First-principles data

Na3BiS4 (I-43m), on the lattice of Na3SbS4 by r2SCAN+D3(BJ) -> calculated bandgap energy 1.30 eV
Zn4S3Te (Amm2) by optB86b-vdW -> volume 21.9 Å³/atom
KIrS2 (P-3m1) by r2SCAN meta-GGA -> conduction-band effective mass 0.46 m₀
NbZn (P4/mmm) by r2SCAN meta-GGA -> calculated density 8.278 g/cc, avg. NN distance r_NN 2.817 angstrom, unit cell dimension a 2.829 angstrom, lattice parameter c 3.966 angstrom, average of the 12 shortest interatomic distances from the Nb site 2.821 angstrom
ordered AlAs0.5P0.5 (P-4m2) by HISS -> volume 21.4 Å³/atom
K2CdSnS4 (C2), +1.6% uniaxial strain along [010] by r2SCAN meta-GGA (remark: without LO-TO splitting) -> highest optical phonon frequency at Γ 351 cm^-1
Ag2Cu (P4/nmm) by HSEsol -> calculated bandgap energy 0.00 eV
Sr4Sb2O (I4mm), +2% uniaxial strain along [001], other dimensions held by SevenNet-0+D3(BJ) (machine-learned potential) (remark: doubtful) -> strain energy per atom 2.527 meV/atom, stress along the uniaxial loading direction (positive for tension) 1.271 GPa
ordered Hf0.75Ti0.25O2 (I-42m) by r2SCAN meta-GGA -> minimum optical phonon frequency ω_min at the Γ point (imaginary modes negative) 63.79 cm^-1
Hf2RhAu (P4/mmm) by DFT (PBEsol) -> stiffness matrix element C13 170.1 GPa, stiffness matrix element C33 225.1 GPa, stiffness matrix element C44 46.31 GPa, VRH Poisson's ratio 0.418, polycrystalline longitudinal elastic wave velocity v_l 3.672 km/s, polycrystalline shear wave velocity 1.378 km/s
La2GeSi (Amm2) by r2SCAN meta-GGA -> intrinsic resistivity at 300 K 64.7 micro-ohm cm
Al4SiC4 (P6_3mc), +2% uniaxial strain along [1-100] by r2SCAN meta-GGA -> minimum optical phonon frequency ω_min at the Γ point (imaginary modes negative) 84.75 cm^-1